First-principles data

decomposition of surface-bound MoO<sub>2</sub> to surface-bound MoO and O on Mo(321) with 16.2 coadsorbed Si atoms per nm², 1.11 nm² surface supercell; harmonic transition-state theory on r2SCAN+rVV10//rev-vdW-DF2 (remark: the same calculation in rev-vdW-DF2 missed its lab check on clean surfaces' barriers; the surface itself rearranges; the barrier may be far too high, as the path may not begin at the reactant's lowest pose; the saddle has no imaginary mode on a rigid slab); lg(k<sub>fwd</sub>/s⁻¹) at 200 °C -4.8; lg(k<sub>fwd</sub>/s⁻¹) at 300 °C -1.6; lg(k<sub>fwd</sub>/s⁻¹) at 400 °C 0.7
reaction SiH4* → SiH3* + H* on Si-terminated ZrSi2(021) (axes c < a < b); harmonic transition-state theory on optB88-vdW//rev-vdW-DF2 (remark: the same calculation in rev-vdW-DF2 missed its lab check on barriers; DFT didn't follow the whole path); lg(k<sub>fwd</sub>/s⁻¹) at 200 °C 9.7; lg(k<sub>fwd</sub>/s⁻¹) at 300 °C 10.1; lg(k<sub>fwd</sub>/s⁻¹) at 400 °C 10.3; log10 k<sub>b</sub> (s⁻¹ per site, unit coverages) at 300 °C -0.1; log10 γ at 300 °C, γ = reaction probability per gas-surface collision -1.9
splitting of adsorbed MoO<sub>2</sub>Cl into adsorbed MoOCl and one oxygen adatom on the silicon-terminated (10-11) plane of hexagonal MoSi<sub>2</sub>; harmonic transition-state theory on optB88-vdW//rev-vdW-DF2 (remark: the same calculation in rev-vdW-DF2 missed its lab check on barriers; only an estimate, as no saddle converged); lg(k<sub>fwd</sub>/s⁻¹) at 200 °C 5.6; lg(k<sub>fwd</sub>/s⁻¹) at 300 °C 6.8; lg(k<sub>fwd</sub>/s⁻¹) at 400 °C 7.7; log10 k<sub>b</sub> (s⁻¹ per site, unit coverages) at 300 °C 6.8
AlHCl<sub>2</sub>(ads) → AlHCl(ads) + Cl(ads) on the Co(0001) surface; harmonic transition-state theory on rev-vdW-DF2 (remark: this method missed its lab check on barriers; a bond is so stretched that an adsorbate may be little more than its pieces; the path may not begin at the reactant's pose); lg(k<sub>fwd</sub>/s⁻¹) at 200 °C 12.5; lg(k<sub>fwd</sub>/s⁻¹) at 300 °C 12.4; lg(k<sub>fwd</sub>/s⁻¹) at 400 °C 12.4
CH<sub>3</sub>CHCH_ads → CH<sub>3</sub>CCH_ads + H_ads on silicon-terminated CoSi<sub>2</sub>(111); harmonic transition-state theory on optB88-vdW//rev-vdW-DF2 (remark: the same calculation in rev-vdW-DF2 missed its lab check on barriers); lg(k<sub>fwd</sub>/s⁻¹) at 200 °C 3.4; lg(k<sub>fwd</sub>/s⁻¹) at 300 °C 5.1; lg(k<sub>fwd</sub>/s⁻¹) at 400 °C 6.3; log10 k<sub>b</sub> (s⁻¹ per site, unit coverages) at 300 °C 3.8
elementary step Al(C<sub>2</sub>H<sub>5</sub>)I<sub>2</sub>* + * → Al(C<sub>2</sub>H<sub>5</sub>)I* + I* on θ-CuAl<sub>2</sub>(001) with Al termination; harmonic transition-state theory on r2SCAN+rVV10//rev-vdW-DF2 (remark: the same calculation in rev-vdW-DF2 missed its lab check on barriers); lg(k<sub>fwd</sub>/s⁻¹) at 200 °C 10.6; lg(k<sub>fwd</sub>/s⁻¹) at 300 °C 11.0; lg(k<sub>fwd</sub>/s⁻¹) at 400 °C 11.2; log10 k<sub>b</sub> (s⁻¹ per site, unit coverages) at 300 °C 10.1; log10 γ at 300 °C, γ = reaction probability per gas-surface collision 0.0
HCHO(ads) → CH<sub>2</sub>(ads) + O(ads) on the Cu(111) surface; harmonic transition-state theory on RPBE//rev-vdW-DF2 (remark: the reactant is unbound in this method, so this means little); lg(k<sub>fwd</sub>/s⁻¹) at 200 °C -1.4; lg(k<sub>fwd</sub>/s⁻¹) at 300 °C 1.0; lg(k<sub>fwd</sub>/s⁻¹) at 400 °C 2.8
elementary step CHC* → C2* + H* on the Al-terminated (110) surface of γ-TiAl; harmonic transition-state theory on optB88-vdW//rev-vdW-DF2 (remark: the same calculation in rev-vdW-DF2 missed its lab check on barriers); lg(k<sub>fwd</sub>/s⁻¹) at 200 °C 1.3; lg(k<sub>fwd</sub>/s⁻¹) at 300 °C 3.5; lg(k<sub>fwd</sub>/s⁻¹) at 400 °C 5.0; log10 k<sub>b</sub> (s⁻¹ per site, unit coverages) at 300 °C 3.5
dissociative step NiCl → Ni + Cl with all species adsorbed on Ni/Si-terminated NiSi(111); harmonic transition-state theory on r2SCAN+rVV10//rev-vdW-DF2 (remark: the same calculation in rev-vdW-DF2 missed its lab check on barriers; the saddle has no imaginary mode on a rigid slab; the surface itself rearranges; the barrier may be too low, as DFT didn't follow the whole path); lg(k<sub>fwd</sub>/s⁻¹) at 200 °C 3.7; lg(k<sub>fwd</sub>/s⁻¹) at 300 °C 5.3; lg(k<sub>fwd</sub>/s⁻¹) at 400 °C 6.3; log10 k<sub>b</sub> (s⁻¹ per site, unit coverages) at 300 °C 3.8
the reaction Hf(N(CH3)2)(NH3)* → Hf(N(CH3)2)(NH2)* + H* on Hf/N-terminated HfN(100); harmonic transition-state theory on rev-vdW-DF2 (remark: this method missed its lab check on barriers; the program warned about an electronic state; the barrier may be too low, as DFT didn't follow the whole path); lg(k<sub>fwd</sub>/s⁻¹) at 200 °C 11.0; lg(k<sub>fwd</sub>/s⁻¹) at 300 °C 11.2; lg(k<sub>fwd</sub>/s⁻¹) at 400 °C 11.3; log10 k<sub>b</sub> (s⁻¹ per site, unit coverages) at 300 °C -3.8
reaction Ir(hfac)* + O* → Ir* + CF3C(O)2CHC(CF3)O* on Ir(211), hfac: hexafluoroacetylacetonate; harmonic transition-state theory on RPBE//rev-vdW-DF2 (remark: the barrier may be too low, as DFT didn't follow the whole path; a much lower path may exist); log10 of the forward rate constant in s⁻¹ at 200 °C, per site at unit coverages -15.7; log10 of the forward rate constant in s⁻¹ at 300 °C, per site at unit coverages -10.8; log10 of the forward rate constant in s⁻¹ at 400 °C, per site at unit coverages -7.4; log10 k<sub>b</sub> (s⁻¹ per site, unit coverages) at 300 °C -0.2
Mo(HF)NF<sub>4</sub>* dissociation to MoNF<sub>4</sub>* + HF* on β-Mo<sub>2</sub>N(001) (Mo/N termination); harmonic transition-state theory on rev-vdW-DF2 (remark: this method missed its lab check on barriers); lg(k<sub>fwd</sub>/s⁻¹) at 200 °C 10.6; lg(k<sub>fwd</sub>/s⁻¹) at 300 °C 11.1; lg(k<sub>fwd</sub>/s⁻¹) at 400 °C 11.4; log10 k<sub>b</sub> (s⁻¹ per site, unit coverages) at 300 °C -1.1
CH<sub>2</sub>C(CH<sub>2</sub>)O(ads) → CH<sub>2</sub>C(CH)O(ads) + H(ads) on the Ru(10-15) surface; harmonic transition-state theory on rev-vdW-DF2 (remark: this method missed its lab check on barriers); lg(k<sub>fwd</sub>/s⁻¹) at 200 °C 7.8; lg(k<sub>fwd</sub>/s⁻¹) at 300 °C 8.7; lg(k<sub>fwd</sub>/s⁻¹) at 400 °C 9.4; log10 k<sub>b</sub> (s⁻¹ per site, unit coverages) at 300 °C 5.4
bond cleavage in SiH<sub>3</sub>N(CH<sub>3</sub>)<sub>2</sub>* to yield N(CH<sub>3</sub>)<sub>2</sub>* and SiH<sub>3</sub>* on the Si-terminated TiSi(210) slab (bulk cell with b < c < a); harmonic transition-state theory on r2SCAN+rVV10//rev-vdW-DF2 (remark: the same calculation in rev-vdW-DF2 missed its lab check on barriers); lg(k<sub>fwd</sub>/s⁻¹) at 200 °C 7.0; lg(k<sub>fwd</sub>/s⁻¹) at 300 °C 8.1; lg(k<sub>fwd</sub>/s⁻¹) at 400 °C 8.8; log10 k<sub>b</sub> (s⁻¹ per site, unit coverages) at 300 °C 8.5; log10 γ at 300 °C, γ = reaction probability per gas-surface collision 0.0
Langmuir–Hinshelwood reaction H<sub>2</sub>O* + I* → HI* + OH* on the Si termination of PtSi(011) (axis convention b < a < c); harmonic transition-state theory on rev-vdW-DF2 (remark: this method missed its lab check on barriers); log10 of the forward rate constant in s⁻¹ at 200 °C, per site at unit coverages 9.4; log10 of the forward rate constant in s⁻¹ at 300 °C, per site at unit coverages 9.9; log10 of the forward rate constant in s⁻¹ at 400 °C, per site at unit coverages 10.3; log10 k<sub>b</sub> (s⁻¹ per site, unit coverages) at 300 °C 11.2
dissociation of adsorbed SiHCl<sub>2</sub> into adsorbed SiCl<sub>2</sub> and H on the Si/Ti-terminated Ti<sub>5</sub>Si<sub>3</sub>(0001) surface; harmonic transition-state theory on r2SCAN+rVV10//rev-vdW-DF2 (remark: the same calculation in rev-vdW-DF2 missed its lab check on barriers; run without spin, with rev-vdW-DF2's change with spin added; the program warned about an electronic state); lg(k<sub>fwd</sub>/s⁻¹) at 200 °C 8.7; lg(k<sub>fwd</sub>/s⁻¹) at 300 °C 9.5; lg(k<sub>fwd</sub>/s⁻¹) at 400 °C 10.1; log10 k<sub>b</sub> (s⁻¹ per site, unit coverages) at 300 °C 1.1
reaction of Al(N(CH<sub>3</sub>)<sub>2</sub>)2* with TiBr<sub>4</sub>* to form Al(N(CH<sub>3</sub>)<sub>2</sub>)2Br* and TiBr<sub>3</sub>* on Al-terminated Al<sub>3</sub>Ti(110); harmonic transition-state theory on RPBE//rev-vdW-DF2 (remark: the program warned about an electronic state); log10 of the forward rate constant in s⁻¹ at 200 °C, per site at unit coverages 5.4; log10 of the forward rate constant in s⁻¹ at 300 °C, per site at unit coverages 6.6; log10 of the forward rate constant in s⁻¹ at 400 °C, per site at unit coverages 7.4; log10 k<sub>b</sub> (s⁻¹ per site, unit coverages) at 300 °C 6.4
the reaction NCHCHN* → CHCHN* + N* on Al/Ni-terminated NiAl(110); harmonic transition-state theory on r2SCAN+rVV10//rev-vdW-DF2 (remark: the same calculation in rev-vdW-DF2 missed its lab check on barriers); lg(k<sub>fwd</sub>/s⁻¹) at 200 °C -5.7; lg(k<sub>fwd</sub>/s⁻¹) at 300 °C -2.4; lg(k<sub>fwd</sub>/s⁻¹) at 400 °C -0.2; log10 k<sub>b</sub> (s⁻¹ per site, unit coverages) at 300 °C -0.3
Al(CH<sub>3</sub>)<sub>2</sub>ClF_ads → Al(CH<sub>3</sub>)<sub>2</sub>F_ads + Cl_ads on aluminum-terminated RuAl(100); harmonic transition-state theory on RPBE//rev-vdW-DF2; lg(k<sub>fwd</sub>/s⁻¹) at 200 °C 7.2; lg(k<sub>fwd</sub>/s⁻¹) at 300 °C 7.9; lg(k<sub>fwd</sub>/s⁻¹) at 400 °C 8.4; log10 k<sub>b</sub> (s⁻¹ per site, unit coverages) at 300 °C 9.8
reaction ScHCp2* → ScCp2* + H* on Al/Sc-terminated Al3Sc(111); harmonic transition-state theory on optB88-vdW//rev-vdW-DF2 (remark: the same calculation in rev-vdW-DF2 missed its lab check on barriers); lg(k<sub>fwd</sub>/s⁻¹) at 200 °C 11.4; lg(k<sub>fwd</sub>/s⁻¹) at 300 °C 11.7; lg(k<sub>fwd</sub>/s⁻¹) at 400 °C 11.9; log10 k<sub>b</sub> (s⁻¹ per site, unit coverages) at 300 °C 11.4
elementary step *SiH<sub>3</sub>I → *SiH<sub>2</sub>I + *H on the Si/Ti-terminated (131) facet of TiSi<sub>2</sub> (C54 structure, a < b < c); harmonic transition-state theory on rev-vdW-DF2 (remark: this method missed its lab check on barriers; it probably has a faster way to split); lg(k<sub>fwd</sub>/s⁻¹) at 200 °C 13.0; lg(k<sub>fwd</sub>/s⁻¹) at 300 °C 13.1; lg(k<sub>fwd</sub>/s⁻¹) at 400 °C 13.1; log10 k<sub>b</sub> (s⁻¹ per site, unit coverages) at 300 °C 8.5; log10 γ at 300 °C, γ = reaction probability per gas-surface collision 0.0
the reaction Ir(PF3)3* → Ir(PF3)2* + PF3* on Al/Ir-terminated IrAl(110); harmonic transition-state theory on r2SCAN+rVV10//rev-vdW-DF2 (remark: the same calculation in rev-vdW-DF2 missed its lab check on barriers; a lower path, on which other bonds change too, may exist); lg(k<sub>fwd</sub>/s⁻¹) at 200 °C 3.3; lg(k<sub>fwd</sub>/s⁻¹) at 300 °C 5.2; lg(k<sub>fwd</sub>/s⁻¹) at 400 °C 6.5; log10 k<sub>b</sub> (s⁻¹ per site, unit coverages) at 300 °C -4.4
the reaction TaH2(Cp)* → TaH2* + (Cp)* on Si-terminated TaSi2(10-12); harmonic transition-state theory on r2SCAN+rVV10//rev-vdW-DF2 (remark: the same calculation in rev-vdW-DF2 missed its lab check on barriers; the surface itself rearranges; the path may rise further; the barrier may be far too high, as the path may not begin at the reactant's lowest pose; only an estimate, as no saddle converged); lg(k<sub>fwd</sub>/s⁻¹) at 200 °C -16.0; lg(k<sub>fwd</sub>/s⁻¹) at 300 °C -10.8; lg(k<sub>fwd</sub>/s⁻¹) at 400 °C -7.2; log10 k<sub>b</sub> (s⁻¹ per site, unit coverages) at 300 °C 6.6
H<sub>2</sub>* → 2 H* on Rh(211); harmonic transition-state theory on optB88-vdW//rev-vdW-DF2 (remark: the same calculation in rev-vdW-DF2 missed its lab check on barriers; it probably has a faster way to split); lg(k<sub>fwd</sub>/s⁻¹) at 200 °C 13.0; lg(k<sub>fwd</sub>/s⁻¹) at 300 °C 13.1; lg(k<sub>fwd</sub>/s⁻¹) at 400 °C 13.1; log10 k<sub>b</sub> (s⁻¹ per site, unit coverages) at 300 °C 8.9; log10 γ at 300 °C, γ = reaction probability per gas-surface collision 0.0
the reaction CH3OH* → CH3O* + H* on Al/Co-terminated CoAl(110); harmonic transition-state theory on r2SCAN+rVV10//rev-vdW-DF2 (remark: the same calculation in rev-vdW-DF2 missed its lab check on barriers; the slab's lower magnetic state isn't used); lg(k<sub>fwd</sub>/s⁻¹) at 200 °C 10.5; lg(k<sub>fwd</sub>/s⁻¹) at 300 °C 10.9; lg(k<sub>fwd</sub>/s⁻¹) at 400 °C 11.2; log10 k<sub>b</sub> (s⁻¹ per site, unit coverages) at 300 °C -2.6; log10 γ at 300 °C, γ = reaction probability per gas-surface collision -0.1
the reaction SiClI2* → SiI2* + Cl* on Co/Si-terminated CoSi(100); harmonic transition-state theory on r2SCAN+rVV10//rev-vdW-DF2 (remark: the same calculation in rev-vdW-DF2 missed its lab check on barriers; the slab's lower magnetic state isn't used); lg(k<sub>fwd</sub>/s⁻¹) at 200 °C 8.6; lg(k<sub>fwd</sub>/s⁻¹) at 300 °C 9.3; lg(k<sub>fwd</sub>/s⁻¹) at 400 °C 9.8; log10 k<sub>b</sub> (s⁻¹ per site, unit coverages) at 300 °C 6.8
the reaction Nb(CH2)* → Nb* + CH2* on Si-terminated NbSi2(10-12); harmonic transition-state theory on rev-vdW-DF2 (remark: this method missed its lab check on barriers); lg(k<sub>fwd</sub>/s⁻¹) at 200 °C 4.9; lg(k<sub>fwd</sub>/s⁻¹) at 300 °C 6.3; lg(k<sub>fwd</sub>/s⁻¹) at 400 °C 7.3
the reaction CH3CH(CH2)NCHCNC* → CH3C(CH2)NCHCNC* + H* on Ni-terminated δ-Ni2Si(100) (axes b < a < c); harmonic transition-state theory on optB88-vdW//rev-vdW-DF2 (remark: the same calculation in rev-vdW-DF2 missed its lab check on barriers); lg(k<sub>fwd</sub>/s⁻¹) at 200 °C 4.4; lg(k<sub>fwd</sub>/s⁻¹) at 300 °C 5.9; lg(k<sub>fwd</sub>/s⁻¹) at 400 °C 6.9; log10 k<sub>b</sub> (s⁻¹ per site, unit coverages) at 300 °C 4.7
reaction of adsorbed SiCl with adsorbed H to form adsorbed HCl and adsorbed Si on Si-terminated IrSi(011) (indexed with b < a < c); harmonic transition-state theory on r2SCAN+rVV10//rev-vdW-DF2 (remark: the same calculation in rev-vdW-DF2 missed its lab check on barriers); log10 of the forward rate constant in s⁻¹ at 200 °C, per site at unit coverages -5.0; log10 of the forward rate constant in s⁻¹ at 300 °C, per site at unit coverages -1.8; log10 of the forward rate constant in s⁻¹ at 400 °C, per site at unit coverages 0.5; log10 k<sub>b</sub> (s⁻¹ per site, unit coverages) at 300 °C 9.6
BHF<sub>2</sub>(ads) → BHF(ads) + F(ads) on the W(110) surface; harmonic transition-state theory on r2SCAN+rVV10//rev-vdW-DF2 (remark: the same calculation in rev-vdW-DF2 missed its lab check on barriers); lg(k<sub>fwd</sub>/s⁻¹) at 200 °C 9.4; lg(k<sub>fwd</sub>/s⁻¹) at 300 °C 10.0; lg(k<sub>fwd</sub>/s⁻¹) at 400 °C 10.5; log10 k<sub>b</sub> (s⁻¹ per site, unit coverages) at 300 °C 6.2; log10 γ at 300 °C, γ = reaction probability per gas-surface collision 0.0
Al(CH<sub>2</sub>CHCH<sub>2</sub>)(N(CH<sub>3</sub>)<sub>2</sub>)* → Al(CH<sub>2</sub>CHCH<sub>2</sub>)* + N(CH<sub>3</sub>)<sub>2</sub>* on Al/Rh-terminated RhAl(110); harmonic transition-state theory on RPBE//rev-vdW-DF2; lg(k<sub>fwd</sub>/s⁻¹) at 200 °C 4.8; lg(k<sub>fwd</sub>/s⁻¹) at 300 °C 6.3; lg(k<sub>fwd</sub>/s⁻¹) at 400 °C 7.4; log10 k<sub>b</sub> (s⁻¹ per site, unit coverages) at 300 °C 10.3
CH<sub>3</sub>* → CH<sub>2</sub>* + H* on the N-terminated ε-TaN(10-11) surface; harmonic transition-state theory on optB88-vdW//rev-vdW-DF2 (remark: the same calculation in rev-vdW-DF2 missed its lab check on barriers); lg(k<sub>fwd</sub>/s⁻¹) at 200 °C 6.5; lg(k<sub>fwd</sub>/s⁻¹) at 300 °C 7.5; lg(k<sub>fwd</sub>/s⁻¹) at 400 °C 8.2; log10 k<sub>b</sub> (s⁻¹ per site, unit coverages) at 300 °C 2.4